{"formula": "BaSrCa2F8", "sg": "No. 10", "xc": "PW91", "remark": "doubtful: it includes the strain energy of another functional's geometry", "mixing enthalpy with respect to R-3m BaCaF4 and R-3m SrCaF4 [meV/atom]": 4.676}